DFT results

DFT-r2SCAN predicts that the substitutional Si-Cl pair (both on Cu sites) in Cu (Fm-3m) (108-site cell, d$_{pair}$ = 3.75 Å, site-to-site distance 3.57 Å, 4 host neighbors in common) (remark: this method missed its lab check on indium's pairs in Cu and Ag) has a binding energy (positive if they attract) of 0.078 eV. HSE06+rVV10 on r2SCAN+rVV10 geometries gives one Ag atom on free-standing monolayer h-BN with a single B vacancy whose 3 rim atoms are replaced by O (remark: the same calculation in r2SCAN+rVV10 missed its lab check) a binding energy (at its deepest site, against the free atom, positive if bound) of 0.23 eV, an energy relative to the free atom (at the transition state for passing through) of 3.69 eV, an energy relative to an adatom on the pristine sheet (at its deepest site) of -0.05 eV and an energy relative to an adatom on the pristine sheet (at the transition state for passing through) of 3.86 eV. HSE06+rVV10 on r2SCAN+rVV10 geometries predicts that single Cr atom on freestanding pristine monolayer 1T-TiS$_{2}$ (remark: the same calculation in r2SCAN+rVV10 missed its lab check) has a binding energy (at its deepest site, against the free atom, positive if bound) of 2.73 eV and an energy relative to the free atom (at the transition state for passing through) of -0.60 eV. DFT-r2SCAN gives the N_i-O_i defect pair in Rh (Fm-3m) (108-atom host supercell, solutes separated by 4.14 Å, no host atom adjacent to both, 6 rhodium atoms around N and 4 around O) (remark: not checked against measurements) a binding energy (positive if they attract) of 0.040 eV. DFT-r2SCAN predicts that the Si-H pair (Si on Al's site and interstitial H) in Al (Fm-3m) (108-site supercell, 1.91 Å apart, sharing no host neighbours, H beside 3 Al) (remark: not checked against measurements) has a binding energy (positive if they attract) of -0.063 eV. HSE06+rVV10 on r2SCAN+rVV10 geometries predicts that one Fe atom on a free-standing 1H-WSe$_{2}$ sheet with an isolated W vacancy (remark: the same calculation in r2SCAN+rVV10 missed its lab check) has a binding energy (at its deepest site, against the free atom, positive if bound) of 7.39 eV and an energy relative to an adatom on the pristine sheet (at its deepest site) of -7.05 eV. RPBE on rescaled r2SCAN geometries gives the Al-O pair (Al on Si's site and O off-centre on a vacant Ni site) in NiSi (Pnma) (MnP type structure, 96-site supercell, 1.85 Å apart, on lattice sites 2.31 Å apart, sharing no host neighbours, O beside 2 Si) (remark: not checked against measurements; may include binding to the vacancy beside O) a binding energy (positive if they attract) of 0.600 eV. RPBE on r2SCAN+rVV10 geometries predicts that one strontium atom on a suspended hexagonal BN single layer containing a double vacancy (remark: the same calculation in r2SCAN+rVV10 missed its lab check) has a binding energy (at its deepest site, against the free atom, positive if bound) of 5.53 eV, an energy relative to the free atom (at the transition state for passing through) of -1.79 eV, an energy relative to an adatom on the pristine sheet (at its deepest site) of -5.67 eV and an energy relative to an adatom on the pristine sheet (at the transition state for passing through) of -1.93 eV. rev-vdW-DF2 on r2SCAN+rVV10 geometries predicts that one Li atom on unsupported monolayer h-BN with a hole formed by removing one N and its three neighbours, its 6 rim atoms replaced with O (remark: the same calculation in r2SCAN+rVV10 missed its lab check) has a binding energy (at its deepest site, against the free atom, positive if bound) of 1.21 eV and an energy relative to an adatom on the pristine sheet (at its deepest site) of -1.04 eV. rev-vdW-DF2 on r2SCAN+rVV10 geometries gives one Y atom on free-standing pristine monolayer 1H-MoSe2 (remark: the same calculation in r2SCAN+rVV10 missed its lab check) a binding energy (at its deepest site, against the free atom, positive if bound) of 2.04 eV and an energy relative to the free atom (at the transition state for passing through) of -0.17 eV. r2SCAN+rVV10 predicts that one sodium atom on a suspended hexagonal BN single layer containing a double vacancy (remark: this method missed its lab check) has a binding energy (at its deepest site, against the free atom, positive if bound) of 3.71 eV, an energy relative to the free atom (at the transition state for passing through) of -1.61 eV, an energy relative to bulk Na (at its deepest site) of -2.58 eV, an energy relative to bulk Na (at the transition state for passing through) of -0.47 eV, an energy relative to an adatom on the pristine sheet (at its deepest site) of -3.57 eV and an energy relative to an adatom on the pristine sheet (at the transition state for passing through) of -1.47 eV. RPBE on r2SCAN+rVV10 geometries predicts that one Ag atom on free-standing monolayer 1H-WSe2 with O in place of one Se of the upper face (remark: the same calculation in r2SCAN+rVV10 missed its lab check) has a binding energy (at its deepest site, against the free atom, positive if bound) of -0.01 eV, an energy relative to the free atom (at the transition state for passing through) of 5.09 eV, an energy relative to an adatom on the pristine sheet (at its deepest site) of 0.08 eV and an energy relative to an adatom on the pristine sheet (at the transition state for passing through) of 5.16 eV. rev-vdW-DF2 on r2SCAN+rVV10 geometries predicts that single Y atom on freestanding 1T-SnS$_{2}$ monolayer with one S vacancy in the top S layer (remark: the same calculation in r2SCAN+rVV10 missed its lab check) has a binding energy (at its deepest site, against the free atom, positive if bound) of 7.90 eV, an energy relative to the free atom (at the transition state for passing through) of -5.52 eV, an energy relative to an adatom on the pristine sheet (at its deepest site) of -1.88 eV and an energy relative to an adatom on the pristine sheet (at the transition state for passing through) of 0.50 eV. rev-vdW-DF2 on r2SCAN+rVV10 geometries predicts that single Y atom on freestanding 1T-PtS$_{2}$ monolayer with one S vacancy in the top S layer (remark: the same calculation in r2SCAN+rVV10 missed its lab check) has a binding energy (at its deepest site, against the free atom, positive if bound) of 6.48 eV, an energy relative to the free atom (at the transition state for passing through) of -4.45 eV, an energy relative to an adatom on the pristine sheet (at its deepest site) of -1.96 eV and an energy relative to an adatom on the pristine sheet (at the transition state for passing through) of 0.06 eV. r2SCAN+rVV10 predicts that one Mn atom on free-standing pristine monolayer 1T-SnS2 (remark: this method missed its lab check) has a binding energy (at its deepest site, against the free atom, positive if bound) of 3.28 eV, an energy relative to the free atom (at the transition state for passing through) of -0.52 eV, an energy relative to bulk Mn (at its deepest site) of 0.18 eV and an energy relative to bulk Mn (at the transition state for passing through) of 2.94 eV. rev-vdW-DF2 on r2SCAN+rVV10 geometries gives one Sb atom on a free-standing trigonal-prismatic (1H) WSe$_{2}$ monolayer missing two adjacent Se atoms from its upper face (remark: the same calculation in r2SCAN+rVV10 missed its lab check) a binding energy (at its deepest site, against the free atom, positive if bound) of 3.44 eV, an energy relative to the free atom (at the transition state for passing through) of 2.18 eV, an energy relative to an adatom on the pristine sheet (at its deepest site) of -3.15 eV and an energy relative to an adatom on the pristine sheet (at the transition state for passing through) of 2.48 eV. rev-vdW-DF2 on r2SCAN+rVV10 geometries gives one Y atom on a perfect, vacancy-free 1H-MoS$_{2}$ ML sheet (freestanding) (remark: the same calculation in r2SCAN+rVV10 missed its lab check) a binding energy (at its deepest site, against the free atom, positive if bound) of 2.53 eV and an energy relative to the free atom (at the transition state for passing through) of 1.88 eV. HSE06+rVV10 on r2SCAN+rVV10 geometries predicts that one Au atom on a free-standing octahedral (1T) ZrS$_{2}$ monolayer missing one S atom from the upper face and a nearest S atom from the lower face (remark: the same calculation in r2SCAN+rVV10 missed its lab check; the empty opening is metastable) has a binding energy (at its deepest site, against the free atom, positive if bound) of 4.11 eV, an energy relative to the free atom (at the transition state for passing through) of -2.94 eV, an energy relative to an adatom on the pristine sheet (at its deepest site) of -2.74 eV and an energy relative to an adatom on the pristine sheet (at the transition state for passing through) of -1.57 eV. RPBE on r2SCAN+rVV10 geometries gives one Sr adatom on unsupported graphene with a double vacancy whose 4 dangling bonds are each capped by one H (remark: the same calculation in r2SCAN+rVV10 missed its lab check) a binding energy (at its deepest site, against the free atom, positive if bound) of 0.69 eV, an energy relative to the free atom (at the transition state for passing through) of 2.38 eV, an energy relative to an adatom on the pristine sheet (at its deepest site) of -0.33 eV and an energy relative to an adatom on the pristine sheet (at the transition state for passing through) of 2.74 eV. RPBE on r2SCAN+rVV10 geometries gives Au on free-standing divacancy graphene (remark: the same calculation in r2SCAN+rVV10 missed its lab check) a binding energy (at its deepest site, against the free atom, positive if bound) of 2.97 eV, an energy relative to the free atom (at the transition state for passing through) of -2.97 eV, an energy relative to an adatom on the pristine sheet (at its deepest site) of -3.18 eV and an energy relative to an adatom on the pristine sheet (at the transition state for passing through) of -3.18 eV. RPBE on r2SCAN+rVV10 geometries predicts that Na adatom on a free-standing InSe monolayer containing a single top-layer Se vacancy (remark: the same calculation in r2SCAN+rVV10 missed its lab check) has a binding energy (at its deepest site, against the free atom, positive if bound) of 1.61 eV, an energy relative to the free atom (at the transition state for passing through) of 0.74 eV, an energy relative to an adatom on the pristine sheet (at its deepest site) of -0.62 eV and an energy relative to an adatom on the pristine sheet (at the transition state for passing through) of 1.73 eV. r2SCAN+rVV10 on rev-vdW-DF2 geometries predicts that one Mg atom on free-standing monolayer 1H-TaS2 with one Ta vacancy (remark: this method missed its lab check; noisy, as this method makes the sheet falsely magnetic) has a binding energy (at its deepest site, against the free atom, positive if bound) of 5.55 eV and an energy relative to an adatom on the pristine sheet (at its deepest site) of -2.88 eV. RPBE on r2SCAN+rVV10 geometries gives one Zr atom on free-standing monolayer h-BN with a six-atom hole (one ring) whose 6 rim atoms each carry one H (remark: the same calculation in r2SCAN+rVV10 missed its lab check) a binding energy (at its deepest site, against the free atom, positive if bound) of 0.90 eV, an energy relative to the free atom (at the transition state for passing through) of -0.70 eV, an energy relative to an adatom on the pristine sheet (at its deepest site) of -0.44 eV and an energy relative to an adatom on the pristine sheet (at the transition state for passing through) of -0.23 eV. RPBE on r2SCAN+rVV10 geometries gives one Hf atom on a free-standing trigonal-prismatic (1H) MoS$_{2}$ monolayer missing two adjacent S atoms from its upper face (remark: the same calculation in r2SCAN+rVV10 missed its lab check) a binding energy (at its deepest site, against the free atom, positive if bound) of 5.92 eV, an energy relative to the free atom (at the transition state for passing through) of -1.80 eV, an energy relative to an adatom on the pristine sheet (at its deepest site) of -3.99 eV and an energy relative to an adatom on the pristine sheet (at the transition state for passing through) of 0.13 eV. rev-vdW-DF2 on r2SCAN+rVV10 geometries gives an Rh adatom on monolayer 1H-MoS$_{2}$ (free-standing, one S vacancy in the upper face) under 6% biaxial tension (remark: the same calculation in r2SCAN+rVV10 missed its lab check) a binding energy (at its deepest site, against the free atom, positive if bound) of 5.54 eV, an energy relative to the free atom (at the transition state for passing through) of -4.19 eV, an energy relative to an adatom on the pristine sheet (at its deepest site) of -1.80 eV and an energy relative to an adatom on the pristine sheet (at the transition state for passing through) of -0.45 eV. r2SCAN+rVV10 predicts that one Mo atom on free-standing pristine monolayer 1H-MoS2, at 4% biaxial tension (remark: this method missed its lab check) has a binding energy (at its deepest site, against the free atom, positive if bound) of 3.20 eV and an energy relative to bulk Mo (at its deepest site) of 2.79 eV. RPBE on r2SCAN+rVV10 geometries gives one Zr adatom on unsupported graphene with a double vacancy whose 4 dangling bonds are each capped by one H (remark: the same calculation in r2SCAN+rVV10 missed its lab check; a lower state that displaces an atom of the sheet isn't counted) a binding energy (at its deepest site, against the free atom, positive if bound) of 3.06 eV and an energy relative to an adatom on the pristine sheet (at its deepest site) of -1.68 eV. rev-vdW-DF2 on r2SCAN+rVV10 geometries gives one Pd atom on free-standing pristine monolayer h-BN, at 4% biaxial tension (remark: the same calculation in r2SCAN+rVV10 missed its lab check) a binding energy (at its deepest site, against the free atom, positive if bound) of 1.31 eV and an energy relative to the free atom (at the transition state for passing through) of 4.70 eV. rev-vdW-DF2 on r2SCAN+rVV10 geometries gives single Cu atom on freestanding graphene with a divacancy reconstructed into three pentagons and three heptagons (remark: the same calculation in r2SCAN+rVV10 missed its lab check) a binding energy (at its deepest site, against the free atom, positive if bound) of 1.32 eV, an energy relative to the free atom (at the transition state for passing through) of 2.25 eV, an energy relative to an adatom on the pristine sheet (at its deepest site) of -0.94 eV and an energy relative to an adatom on the pristine sheet (at the transition state for passing through) of 2.64 eV. PBEsol on rescaled r2SCAN geometries gives the C_i-O_i defect pair in Al$_{2}$Cu (I4/mcm) (θ-phase supercell with 96 lattice sites, C–O distance 2.75 Å, 2 shared host neighbours, 4 Al around C and 4 around O) (remark: not checked against measurements; may not be converged with the k-mesh) a binding energy (positive if they attract) of -0.019 eV. r2SCAN+rVV10 gives single Bi atom on freestanding 1H-MoTe$_{2}$ monolayer with one Te vacancy in the top Te layer (remark: this method missed its lab check) a binding energy (at its deepest site, against the free atom, positive if bound) of 3.62 eV, an energy relative to the free atom (at the transition state for passing through) of 2.13 eV, an energy relative to bulk Bi (at its deepest site) of -1.07 eV, an energy relative to bulk Bi (at the transition state for passing through) of 4.67 eV, an energy relative to an adatom on the pristine sheet (at its deepest site) of -3.24 eV and an energy relative to an adatom on the pristine sheet (at the transition state for passing through) of 2.50 eV. r2SCAN+rVV10 on rev-vdW-DF2 geometries gives single Mg atom on freestanding 1H-NbS$_{2}$ monolayer with one S vacancy in the top S layer (remark: this method missed its lab check; noisy, as this method makes the sheet falsely magnetic; a site away from the opening is lower) a binding energy (at its deepest site, against the free atom, positive if bound) of 2.48 eV and an energy relative to an adatom on the pristine sheet (at its deepest site) of 0.55 eV.